Calculated properties

formula	symmetry	case	theory	remark	result
Ga4AlSb5(100) surface	I-4m2, #119	8.7 Å thick film	r²SCAN	-	valence band maximum below the vacuum level 4.82 eV
Cs5F4Cl	C2/m	-	HSE06	-	E_form -2.55 eV atom⁻¹
Y4RuIr	C2/c, #15	neutral Y vacancy defect (Vac_Y) (12-fold site), 24-atom cell, μi = μi(pure element)	BEEF-vdW	doubtful: it includes the strain energy of another functional's geometry	formation energy E_f 2.27 eV
Ga4SiO8	C2/m, #12	-	MACE-MPA-0 (machine-learned potential)	-	average volume per atom 10.9 Å^3/atom